DFT results

According to HSE06, a Ge dangling bond (backed by two Si and one Ge) near the interface of SiO2 on relaxed Si0.5Ge0.5(001) (1.4 Å into the Si0.5Ge0.5 from interface 1, total charge +1, reaction: Ge-H + H on an anion → bare Ge + H2) (remark: one path at one site in one model; the reactants have a lower arrangement; this method missed its lab check) has an activation energy of the forward reaction of 0.14 eV and a reaction energy of -0.25 eV.